Computed values

With DFT (r2SCAN), we obtain for Ru$_{3}$ZrN$_{4}$ (#12) a mean Ru-site bond distance (CN = 6) of 2.145 Å.